{"formula": "orthorhombic AgSeF₅", "sg": "Pnma, orthorhombic", "xc": "r2SCAN+rVV10", "distance to the convex hull [meV atom⁻¹]": 0.0, "E_coh per atom [eV per atom]": 3.13, "ρ [g/cm3]": 4.96}
{"formula": "monoclinic BeAg₄F₆", "sg": "Cc, monoclinic", "xc": "r²SCAN", "m_h* (18° from c*) [m0]": 3.6, "effective mass of holes in the b direction [m0]": 8.6, "effective mass of holes at 18° to the a-axis [m0]": 26}
{"formula": "tetragonal Ir₄Ti₃Sc", "sg": "P4/mmm, tetragonal", "xc": "r²SCAN", "reflectance (λ = 450 nm) [%]": 53, "reflectance (λ = 550 nm) [%]": 54, "reflectance (λ = 633 nm) [%]": 54, "reflectance (λ = 650 nm) [%]": 54}
{"formula": "monoclinic C₂H₁₀Co₂F₄N₂O₆P₂", "sg": "C2/c, monoclinic", "xc": "r2SCAN+rVV10", "m*_DOS,h [m0]": 16, "effective valence band density of states (300 K) [cm^-3]": 1.6e+21, "E(VB) − E(VB−1) in the spin channel of the valence-band maximum [eV]": 0.00}